DFT results

Formula & Case & Functional & Remark & Result \\
\hline
gaseous Ti(C5Me5)(OMe)2 & name: dimethoxo(pentamethylcyclopentadienyl)titanium & ωB97M-V//ωB97X-D3(BJ) & not checked against measurements & vertical ionization energy 6.17 eV; adiabatic ionization energy 6.02 eV \\
gaseous HfF & name: hafnium monofluoride & B2GP-PLYP-D3(BJ)//ωB97X-D3(BJ) & not checked against measurements & vertical ionization energy 7.23 eV; adiabatic ionization energy 7.15 eV; vertical electron affinity 0.04 eV \\
gaseous HfF2(NMe2) & name: (dimethylamido)difluorohafnium & r2SCAN-D4//ωB97X-D3(BJ) & not checked against measurements & vertical ionization energy 7.14 eV; adiabatic ionization energy 6.87 eV; vertical electron affinity 0.55 eV; adiabatic electron affinity 0.56 eV; anion vertical detachment energy 0.63 eV \\
gaseous RhCp(NCMe) & name: (acetonitrile)(cyclopentadienyl)rhodium & B2GP-PLYP-D3(BJ)//ωB97X-D3(BJ) & not checked against measurements & vertical ionization energy 5.78 eV; adiabatic ionization energy 5.47 eV; adiabatic electron affinity 0.25 eV \\
gaseous SiF(NCO) & name: fluoro(isocyanato)silicon & B2GP-PLYP-D3(BJ)//ωB97X-D3(BJ) & not checked against measurements & vertical ionization energy 10.18 eV; adiabatic ionization energy 9.70 eV; vertical electron affinity 0.54 eV; adiabatic electron affinity 0.78 eV; anion vertical detachment energy 1.00 eV \\
gaseous MoClBr3 & name: tribromochloromolybdenum & B2GP-PLYP-D3(BJ)//ωB97X-D3(BJ) & not checked against measurements & vertical ionization energy 8.23 eV; adiabatic ionization energy 8.21 eV; vertical electron affinity 1.97 eV; adiabatic electron affinity 2.67 eV; anion vertical detachment energy 3.27 eV \\
gaseous H2NCH2CH2NH2 & name: ethylenediamine & PBE0-D3(BJ)//ωB97X-D3(BJ) & - & vertical ionization energy 8.79 eV; adiabatic ionization energy 7.81 eV \\
gaseous PdH & name: palladium monohydride & B2GP-PLYP-D3(BJ)//ωB97X-D3(BJ) & not checked against measurements & vertical ionization energy 8.64 eV; adiabatic ionization energy 8.61 eV; vertical electron affinity 1.31 eV; adiabatic electron affinity 1.32 eV; anion vertical detachment energy 1.31 eV \\
gaseous Ni(MeCp)2 & name: bis(methylcyclopentadienyl)nickel & PBE0-D3(BJ)//ωB97X-D3(BJ) & - & vertical ionization energy 6.47 eV; adiabatic ionization energy 6.15 eV \\
gaseous Y(EtCp)3 & name: tris(ethylcyclopentadienyl)yttrium & ωB97M-V//ωB97X-D3(BJ) & not checked against measurements & vertical ionization energy 7.05 eV; adiabatic ionization energy 6.84 eV \\
gaseous Sn(SH)2 & name: bis(sulfanyl)tin & PBE0-D3(BJ)//ωB97X-D3(BJ) & not checked against measurements & vertical ionization energy 8.95 eV; adiabatic ionization energy 8.72 eV; vertical electron affinity 0.85 eV; adiabatic electron affinity 1.18 eV; anion vertical detachment energy 1.51 eV \\
gaseous GeMe(OMe)3 & name: trimethoxy(methyl)germane & r2SCAN-D4//ωB97X-D3(BJ) & not checked against measurements & vertical ionization energy 9.10 eV; adiabatic ionization energy 8.91 eV \\
gaseous BrF4 & name: bromine tetrafluoride & r2SCAN-D4//ωB97X-D3(BJ) & not checked against measurements & vertical ionization energy 12.04 eV; adiabatic ionization energy 11.00 eV; vertical electron affinity 3.56 eV; adiabatic electron affinity 5.05 eV; anion vertical detachment energy 5.29 eV \\
gaseous GaMe(Me-amd) & name: (N,N'-dimethylacetamidinato)(methyl)gallium & B2GP-PLYP-D3(BJ)//ωB97X-D3(BJ) & not checked against measurements & vertical ionization energy 6.29 eV; adiabatic ionization energy 5.08 eV; vertical electron affinity 0.22 eV; adiabatic electron affinity 0.76 eV; anion vertical detachment energy 1.24 eV \\
gaseous BMe2Et & name: ethyldimethylborane & ωB97M-V//ωB97X-D3(BJ) & - & vertical ionization energy 10.36 eV; adiabatic ionization energy 9.30 eV \\
gaseous CoF2Cl & name: chlorodifluorocobalt & r2SCAN-D4//ωB97X-D3(BJ) & not checked against measurements & vertical ionization energy 11.64 eV; vertical electron affinity 3.09 eV; adiabatic electron affinity 3.39 eV \\
gaseous HfCl3(StBu) & name: (tert-butanethiolato)trichlorohafnium & r2SCAN-D4//ωB97X-D3(BJ) & not checked against measurements & vertical ionization energy 9.12 eV; adiabatic ionization energy 8.78 eV; vertical electron affinity 0.78 eV; adiabatic electron affinity 1.05 eV; anion vertical detachment energy 1.68 eV \\
gaseous HfCp(OMe)2 & name: (cyclopentadienyl)dimethoxohafnium & B2GP-PLYP-D3(BJ)//ωB97X-D3(BJ) & not checked against measurements & vertical ionization energy 5.68 eV; adiabatic ionization energy 5.57 eV \\
gaseous WO2H(OiPr) & name: hydrido(isopropoxo)dioxotungsten & B2GP-PLYP-D3(BJ)//ωB97X-D3(BJ) & not checked against measurements; spin-contaminated & vertical ionization energy 11.26 eV \\
gaseous NbH & name: niobium monohydride & ωB97M-V//ωB97X-D3(BJ) & not checked against measurements & vertical ionization energy 6.93 eV; adiabatic ionization energy 6.92 eV; vertical electron affinity 0.70 eV \\
gaseous GeI2 & name: diiodogermylene & ωB97M-V//ωB97X-D3(BJ) & - & vertical ionization energy 8.99 eV \\
gaseous NbFCl3 & name: trichlorofluoroniobium & ωB97M-V//ωB97X-D3(BJ) & not checked against measurements & vertical ionization energy 8.35 eV; adiabatic ionization energy 8.02 eV; vertical electron affinity 1.87 eV; adiabatic electron affinity 2.42 eV; anion vertical detachment energy 2.84 eV \\
gaseous MoF2(OH) & name: difluoro(hydroxo)molybdenum & r2SCAN-D4//ωB97X-D3(BJ) & not checked against measurements & vertical ionization energy 9.06 eV; adiabatic ionization energy 8.51 eV; vertical electron affinity 0.74 eV \\
gaseous BeMe2 & name: dimethylberyllium & PBE0-D3(BJ)//ωB97X-D3(BJ) & not checked against measurements & vertical ionization energy 10.29 eV; adiabatic ionization energy 9.80 eV \\